DFT results

We ran r²SCAN on KSc(CO3)2 [R-3] (substrate: GaN(0001)) and found that its epitaxial strain on GaN(0001) (best simple match) is 9.5 %, its in-plane strain for the best match to the GaN(0001) substrate without symmetry breaking is 9.5 %, its ε_misfit for the best simple lattice match to GaN(0001) without symmetry breaking is 9.5 % and its area of the smallest interface cell matching the GaN(0001) substrate to within 2% is 184 Å².